First-principles data

crystal; symmetry; case; method; remark; magnetization M [μ_B/atom]
Ba₃NiRhO₆; R-3c, rhombohedral; -; r²SCAN; -; 0.09
NaFeSn₂O₆; C2/c, monoclinic; under biaxial strain of -1.6% in the (001) plane; LAK; not the ground state; 0.50